Computed values

CCHCHCC(CHC)CHO adsorbed on the Ru(10-15) surface
functional: r2SCAN+rVV10//rev-vdW-DF2
remark: the same calculation in rev-vdW-DF2 missed its lab check
formation energy taking CH4(g), H2O(g) and H2(g) as reference states: 8.34 eV

methylated a-SiO2 representing SiOCH, with surface densities of 2.8 nm⁻² for Si-CH3 and 1.4 nm⁻² for OH, reaction O-H* + Mo(NtBu)2(NMe2)2 → O-Mo(NtBu)2(NMe2)* + HNMe2 (Mo(NtBu)2(NMe2)2 = bis(tert-butylimido)bis(dimethylamido)molybdenum), 1.45 nm² cell
functional: ωB97M-V//r2SCAN+rVV10
remark: r2SCAN+rVV10 missed its lab check on barriers; one patch of a glass that a learned potential made; the slab may have a lower form
activation energy from the adsorbed state: 0.26 eV
E_TS relative to the separated reactants: -0.85 eV

low-density amorphous InGaZnO4 (5.53 g/cm³), Ga atom (bonded to 4 O; 3.36 Å from the defect) at interstitial H (charge -1; as a hydroxyl; nearest metals Zn at 2.3 Å, Zn at 2.4 Å, Ga at 3.0 Å, In at 3.0 Å and Zn at 3.0 Å)
functional: r2SCAN
remark: such values missed their lab check; a learned potential made the glass; metals trap two of the electrons, and in HSE06 such forms are almost never as stable as charge +1; includes a lasting rearrangement of the glass
NQCC C_Q for Ga-71: 13.9 MHz
quadrupolar asymmetry: 0.67

a-InGaZnO (In:Ga:Zn = 2:2:1), In atom (bonded to 5 O at 2.06 to 2.18 Å), defect-free, quenched sample 2
functional: LAK on r2SCAN geometries
remark: such values missed their lab check, which had only other elements; a learned potential made the glass; the sign means little, as η is near 1
¹¹⁵In nuclear quadrupole coupling constant (C_Q): 186 MHz

H at the Σ7 (321)[-111] symmetric tilt grain boundary in bcc Mo, one solute atom per 0.93 nm²
functional: r2SCAN
remark: only its sign was checked against measurements
Rice-Wang strengthening energy per solute atom (positive = strengthening, negative = embrittling), solute left at its as-cleaved site: -0.47 eV
areal change in separation energy caused by the solute, with no solute rearrangement to other sites on the fracture surface: -0.08 J m⁻²

gas-phase reaction [SnI2]2 → 2 SnI2
functional: CCSD(T)//PBE0-D3(BJ)
dissociation enthalpy (T = 298 K): 105.9 kJ/mol

unmodified HfO2(001) in the monoclinic phase, ordered monolayer of the amine C4H11N (R-NH2 → RNH2*, R = butyl)
functional: BEEF-vdW on rev-vdW-DF2 geometries
remark: not checked against measurements; a small difference, which magnifies errors; at one density or more, includes a rearrangement of the surface
ΔE per added molecule (2.53 → 3.79 molecules/nm², ΔE < 0 favorable): -0.9 eV

gas-phase reaction Rh(dmap)3 + NH3 → Rh(NH2)(dmap)2 + Hdmap, dmap: 1-dimethylamino-2-propoxo
functional: r2SCAN-D4//PBE0-D3(BJ)
remark: not checked against measurements; the saddle lies below the separated products; the reactants first form a complex; the barrier from the reactants' complex may be much higher
Δ‡H (one step, 298 K, from separated reactants): -7.7 kJ/mol

a-Ta2O5 slab with 4.7 surface OH per nm², reaction O-[C3H9Si]* + HfCl4 → O-HfCl3* + [C3H9Si]Cl at a full inhibitor layer of (dimethylamino)trimethylsilane (bound by SiMe3(NMe2) + H* → SiC3H9* + C2H7N; 3.9 per nm²), less one molecule per cell,, 1.27 nm² cell
functional: r2SCAN+rVV10
remark: one patch of a glass that a learned potential made; the slab has a lower form
Bader charge of the reacting O atom at the transition state: -1.32 e
Bader charge of the reacting Si atom at the transition state: 2.87 e
Bader charge of the reacting Hf atom at the transition state: 2.56 e
Bader charge of the reacting Cl atom at the transition state: -0.69 e

product complex of the gas-phase reaction MoOCl4 + Si(OCH3)(OSiH3)3 → MoO(OSi(OSiH3)3)Cl3 + CH3Cl, singlet; second reactant: a molecular model of a methoxy group; surface modeled: silica
functional: PW6B95-D3(BJ)//ωB97X-D3(BJ)
remark: not checked against measurements
H − H(separated reactants) at 298 K: -91.5 kJ/mol

cyclopentadienyl (Cp) adlayer on Al/Ni-terminated NiAl(110), 1.64 nm² cell
functional: optB88-vdW//rev-vdW-DF2
remark: not checked against measurements; at best metastable in rev-vdW-DF2
integral formation energy per adsorbate at 4.9 nm⁻², CH4(g)/H2(g) references: 6.05 eV

short-circuited Ag/PbTiO3/Ag heterostructure (tetragonal P4mm film, all layers (001)-oriented), 17 cation planes thick, ending in TiO2, fcc Ag strained to fit the film, abrupt single-domain model
functional: r2SCAN+rVV10
remark: not checked against measurements
mean out-of-plane polar cation–anion displacement δ_z in the bulk crystal: 0.41 Å

atomic F adsorbed on Si/Ti-terminated C54-TiSi2(131) (axes a < b < c)
functional: rev-vdW-DF2
d(F_ads–Ti_surf), shortest: 1.79 Å

elementary step MoO2(NH)Br* → MoO2Br* + NH* on the Mo/N termination of β-Mo2N(001)
functional: harmonic transition-state theory on r2SCAN+rVV10//rev-vdW-DF2
remark: the same calculation in rev-vdW-DF2 missed its lab check on barriers; the program warned about an electronic state
base-10 logarithm of the forward reaction rate constant in s⁻¹ at 200 °C: 0.4
base-10 logarithm of the forward reaction rate constant in s⁻¹ at 300 °C: 2.7
base-10 logarithm of the forward reaction rate constant in s⁻¹ at 400 °C: 4.4

the aqueous oxidation of the Si-Si bond of Si(SiH3)F2-SiH3 (a cluster model of silicon) by ClO⁻, 3 further explicit waters, etchant at 1 mol/L, multistep oxidation
functional: PBE0-D3(BJ)/SMD//B3LYP-D4
remark: this method missed its lab check
Gibbs free energy of the reactant complex relative to the separated reactants at 25 °C: 39.0 kJ/mol
ΔG(INT) vs. separated reactants (adduct, 25 °C): -8.1 kJ/mol
Gibbs energy of the second transition state relative to the separated reactants (Si-O forms, Si-Si breaks and O-Cl breaks, 25 °C): 5.4 kJ/mol
ΔG(separated reactants → product complex) at 25 °C: -480.0 kJ/mol

monoclinic gallium oxide, Pt at the Ga position (Pt_Ga), on the Ga site with 6 O neighbours at a mean 2.00 Å, net spin 1 μB at charge 0 and 0 μB at charge -1
functional: r2SCAN
remark: one charge would lose its carrier to a band; such values missed their lab check
ΔE_rel at q = 0, initial geometry q = -1: 1.43 eV
electron–phonon coupling strength (Huang–Rhys factor) in charge state 0, from the geometry of charge state -1: 34
effective vibrational quantum ħΩ at charge 0 along the generalized coordinate Q between charge states 0 and -1: 37 meV
effective vibrational quantum ħΩ at charge -1 along the generalized coordinate Q between charge states 0 and -1: 29 meV

amorphous HfO2 sandwiched between TaN(001) electrodes with 4.8 additional O atoms/nm², model's 2 O atoms bonded to two Hf in the amorphous HfO2 in a stack
functional: PBEsol on r2SCAN geometries
remark: atoms' shifts narrowly missed their lab check; one small model of the interface; the stack has a lower, rebuilt form; the shift's zero is unsure by a few tenths of an eV
mean oxygen 1s core-level binding-energy shift (initial state) from the average over the amorphous HfO2 region 3 to 5.5 Å from the metal: -0.25 eV
lowest O 1s binding energy shift without final-state screening, with zero at the mean line in amorphous HfO2 at a distance of 3 to 5.5 Å from the metal: -0.39 eV
maximum initial-state O 1s binding energy minus the mean value in the amorphous HfO2 layer 3–5.5 Å from the metal: -0.11 eV

Ni3MgB2 (P6422), r2SCAN structure
functional: PBEsol
Fermi velocity averaged over the Fermi surface: 2.51 ×10⁵ m/s

Ti(HN(CH3)2)CpN adsorbed on N/Ti-terminated TiN(100)
functional: optB88-vdW//rev-vdW-DF2
remark: the same calculation in rev-vdW-DF2 missed its lab check
ΔE_form (ref. Ti(s), CH4(g), NH3(g), H2(g)): 4.73 eV

4H-silicon carbide, Fe at an interstitial site (Fe_i), net spin 3 μB at charge +1 and 2 μB at charge 0, in a metastable form at charge +1
functional: HISS
remark: such values missed their lab check
emission FWHM at 0 K for electron capture in charge state +1: 0.40 eV
emission bandwidth at 0 K for hole capture by a center of charge 0: 0.42 eV

non-crystalline SiOCN with 11 atom % H (represented by Si40O40N18C10H14), one N2 molecule, at one cell's lowest site, centred 2.78 Å from the nearest atom of the undisturbed glass, closest contact N to H 2.70 Å
functional: r2SCAN on r2SCAN+rVV10 geometries
remark: not checked against measurements; the glass is a bond-switching model; for the intact gas, which may also react with the glass
binding energy of the dissolved species in the host (free gas as zero, negative if bound): -0.04 eV

gas-phase reaction RuBr3 → RuBr2 + Br
functional: a collision-limit estimate on PBE0-D3(BJ)
remark: not checked against measurements; spin-orbit coupling is treated only roughly
upper bound on log10(k∞/s⁻¹) at 200 °C: -6.9
upper bound on log10(k∞/s⁻¹) at 300 °C: -3.0
upper bound on log10(k∞/s⁻¹) at 400 °C: -0.3

SiO2 on 4H-SiC(11-20), C dangling bond (backed by three Si) with added F (charge 0; 0.2 Å into the 4H-SiC from the interface; nearest its centre are C at 0.7 Å, F at 0.7 Å and Si at 2.1 Å) in a stack
functional: PBEsol on HSE06 geometries
remark: atoms' shifts narrowly missed their lab check; one small model of the interface
initial-state contribution to the defect-induced O 1s binding-energy shift of an atom 2.9 Å from the defect's center: -0.19 eV
initial-state contribution to the defect-induced C 1s binding-energy shift of an atom 3.0 Å from the defect's center: 0.07 eV
initial-state contribution to the defect-induced O 1s binding-energy shift of an atom 3.1 Å from the defect's center: 0.04 eV
initial-state contribution to the defect-induced C 1s binding-energy shift of an atom 3.1 Å from the defect's center: 0.09 eV
initial-state contribution to the defect-induced Si 2p binding-energy shift of an atom 3.2 Å from the defect's center: -0.02 eV
average initial-state C 1s BE shift due to the defect for 2 atoms 3.2 Å from its center: 0.05 eV

uncovered (111) face of iridium, C atom (in C4CrO4; bonded to O and Cr; one of 3 alike) of reacted Cr(CO)6 (split into C4CrO4 (on Ir) and 2 × CO (on Ir)), coverage 0.98 per nm²
functional: r2SCAN ΔSCF on r2SCAN+rVV10 geometries
remark: not checked against measurements; other products may be lower
C 1s core-electron binding energy shift (ΔCEBE) from the C with bonded neighbours O and Cr in Cr(CO)6 vapour, once the pre-adsorption work function is added to the surface value: -2.69 eV
initial-state part of the C 1s shift (relative to C bonded to O and Cr in gaseous Cr(CO)6, after adding the adsorbate-free surface's work function): -0.04 eV
final-state (screening) part of the C 1s shift (relative to C bonded to O and Cr in gaseous Cr(CO)6, after adding the adsorbate-free surface's work function): -2.65 eV